Calculated properties

| crystal | space group | functional | result |
|---|---|---|---|
| Pt3Si | Pm-3m | DFT (PBEsol) | volume 14.5 Å³ per atom |
| Ag2CoSiO4 | I-42m | r²SCAN+rVV10 | density of states within about 0.2 eV of the Fermi level 0.095 states/eV per atom; spin polarisation near the Fermi level -87.36 %; largest spin moment on one atom 2.544 μB |
| Fe4Ir | I4/m | PBEsol+SOC | density of states within about 0.2 eV of the Fermi level 0.823 states/eV per atom; largest spin moment on one atom 2.570 μB; largest orbital moment on one atom, in size 0.094 μB |
| Co2PdPt | P4/mmm | LDA (VWN) | net magnetic moment 1.12 μB per atom |
| Ni2AuAl | P4/mmm | HSE12s | volume 12.7 Å³ per atom |
| Ti6Si2C | P-62m | DFT (PBEsol) | bulk modulus 171 GPa |
| Ga2AlP2As | P-3m1 | optPBE-vdW | density of states within about 0.2 eV of the Fermi level 0.453 states/eV per atom |
| Pd4CuIn3 | P4/mmm | WC | density of states within about 0.2 eV of the Fermi level 0.362 states/eV per atom |